First-principles data

## BeHfSi [P63/mmc], (11-20) slab, 5.5 Å film
HSE results
WF: 4.34 eV

## TlCrOsO6 [P312], neutral Tl self-interstitial, 27-atom cell
HSE results
remark: doubtful: the moment doesn't fit the electron count, so bands are partly filled on this k-mesh
theoretical HOMO-LUMO gap: 0.000 eV
total spin magnetic moment of the cell: 11.25 μB
maximum atom-resolved spin moment: 2.646 μB

## AgZnGaTe3 [Cm], (0 1 0) slab, 4.3 Å film
HSE results
electron affinity (EA): 3.11 eV

## BaSr4InAl5 [P-6m2], Ga atom occupying an Al lattice site (3-fold site), 1 in 20
r²SCAN results
cell length a: 5.893 Å
c-axis length: 11.00 Å
mean dopant-site bond length (CN = 3): 2.692 Å
relative change in volume per atom: -0.395 %

## Hf2MoWS4Te4 [Cm]
rev-vdW-DF2 results
mean atomic volume: 23.3 A^3/atom

## Ta3W2Mo [Cmmm]
EAM (force field) results
B0: 233 GPa

## RbSbO2 [C2/c], (0 0 1) slab, 9.3 Å film
GGA-PBEsol results
specific surface energy: 0.31 J/m2

## ordered RuGe0.25Si0.75 [P4/mmm], (1 1 0) slab, 8.3 Å film
GGA-PBEsol results
WF: 4.95 eV